MoW3Se8 in Imm2, no. 44 (-3% uniaxial strain parallel to [001]) was studied in rVV10, where its length of lattice vector a equals 3.377 Å, its cell length b equals 26.48 Å, its unit cell dimension c equals 5.634 Å, its crystal density equals 8.432 g/cm3, its nearest-neighbor distance averaged over all atoms equals 2.549 Å and its shortest bond length from W to its first coordination sphere equals 2.545 Å.
Within PBE+D3(BJ), t-selenium is found to have a length of lattice vector a of 4.061 Å, a unit cell dimension c of 5.134 Å, a crystal density of 5.365 g/cm3, a nearest-neighbor distance averaged over all atoms of 2.444 Å and a shortest distance between selenium and a neighbouring atom of 2.444 Å. In experiments on Se (P3221), a = 4.36 Å (hexagonal, 298 K) and the density is 4.82 g/cm³ (grey, 293 K).